Calculated properties

Formula  Symmetry  System  Theory  Remark  Result
AlHMe2 adsorbed on bare Si(100), with buckled dimers (p(2×2))  -  molecular adsorption, coverage 0.85 nm⁻²  r2SCAN+rVV10  at best metastable, as a reacted form is lower in r2SCAN+rVV10  shortest bond from adsorbate Al to surface Si 2.42 Å; shortest bond from adsorbate C to surface Si 2.03 Å; shortest bond from adsorbate H to surface Si 1.61 Å; largest-magnitude change in Al-C bond length on adsorption (signed) 0.236 Å; largest-magnitude change in Al-H bond length on adsorption (signed) 0.225 Å; largest-magnitude change in C-H bond length on adsorption (signed) 0.011 Å
bare monoclinic HfO2(-111)  -  ordered monolayer of the carboxylic acid C7H6O2 (R-COOH → RCOO* + H*, R = phenyl, H* on a surface anion), 2.29 molecules per nm², 1 per cell  r2SCAN+rVV10 on rev-vdW-DF2 geometries  not checked against measurements  energy change per molecule on reaction of the gas with the uncoated surface (negative if energy is released) -3.06 eV
AlEt3 adsorbed on bare amorphous InGaZnO4  -  coverage 0.86 per nm², reacted: split into AlC4H10 (on O) and C2H5 (on Ga), 1 Al-C bond opened  RPBE-D3//r2SCAN+rVV10  not checked against measurements; one small patch, and a learned potential made the glass; counts from the monomer, though the vapour can be largely dimers; other products may be lower  reactive chemisorption energy, gas-phase reference (negative = exothermic) -3.70 eV
methylated a-SiO2 representing SiOCH, with surface densities of 2.8 nm⁻² for Si-CH3 and 1.4 nm⁻² for OH  -  reaction PhSH → SPh* + H* (by S-H scission, opening one of the surface's Si-O bonds; PhSH = benzenethiol), A = 1.45 nm² per cell  optB88-vdW//r2SCAN+rVV10  r2SCAN+rVV10 missed its lab check on barriers; one patch of a glass that a learned potential made; the saddle may be that of another motion; the slab may have a lower form  activation barrier from the adsorbed state 2.24 eV; ΔE‡ relative to the separated reactants 1.22 eV
wurtzite Al0.67Sc0.33N containing 8.33 at.% gallium relative to total cations  -  (0001) film, εxx = εyy = +3%, single SQS cell (Al28Sc16Ga4N48)  LDA  the same calculation in HSE06 missed its lab check  calculated band gap Eg (counting any defect levels) 2.27 eV
reaction MoH2Cp2* → MoH2(Cp)* + (Cp)* on Mo(110) precovered with 11.4 H per nm²  -  in-plane cell area 1.75 nm²  rev-vdW-DF2  this method missed its lab check on clean surfaces' barriers  transition-state energy relative to the gas-phase reactant -3.39 eV
amorphous mixed oxide of indium, gallium and zinc in the atomic proportions 3:2:1  -  Ga atom (bonded to 4 O at 1.81 to 1.86 Å), sample 1, generated by quenching, no defect introduced  r2SCAN  such values missed their lab check; a learned potential made the glass  C_Q(⁷¹Ga) 11.6 MHz; asymmetry ηQ of the quadrupole coupling tensor 0.84
indium gallium oxide (amorphous, 1 In per 2 Ga)  -  Ga atom (bonded to 4 O; 3.97 Å from the defect) at an O vacancy (charge +2; the missing O was bonded to 2 In and 2 Ga; nearest metals In at 2.1 Å, Ga at 2.4 Å, Ga at 2.5 Å, In at 2.5 Å and Ga at 3.6 Å)  r2SCAN  such values missed their lab check; a learned potential made the glass  C_Q(⁷¹Ga) 18.9 MHz; asymmetry ηQ of the quadrupole coupling tensor 0.55
reaction Mo(cyclo[CCHCHCHCHCH])* → Mo* + cyclo[CCHCHCHCHCH]* on Si-terminated hexagonal MoSi2(10-11)  -  -  harmonic transition-state theory on r2SCAN+rVV10//rev-vdW-DF2  the same calculation in rev-vdW-DF2 missed its lab check on barriers; the saddle has no imaginary mode on a rigid slab  log10 of the forward rate constant in s⁻¹ at 200 °C -7.0; log10 of the forward rate constant in s⁻¹ at 300 °C -3.3; log10 of the forward rate constant in s⁻¹ at 400 °C -0.7; log10 of the site-normalized backward rate constant in s⁻¹ at unit coverages, 300 °C 9.8
α-alumina  -  Cr dopant on an Al site (CrAl), total magnetization (μB): 1 for q = +2, 2 for q = +1  r2SCAN  from an extrapolated curve; such values missed their lab check  ΔE_rel at q = +2, initial geometry q = +1 0.83 eV; Huang–Rhys factor on the q = +2 potential energy surface, starting from the q = +1 structure 11
W5Si3  I4/mcm  W on Si's site paired with interstitial Si, lowest such form found  r2SCAN + dilute-defect thermodynamics  not checked against measurements  Arrhenius formation energy at 300 °C at exact stoichiometry 5.44 eV; effective formation energy at 300 °C with 0.2 at.% excess Si 5.94 eV; effective formation energy at 300 °C with 0.2 at.% excess W 5.25 eV
gas-phase negative-ion formation process IO + e⁻ → I + O⁻  -  -  PBE0-D3(BJ)//ωB97X-D3(BJ)  not checked against measurements  0 K thermochemical limit for the reaction 0.92 eV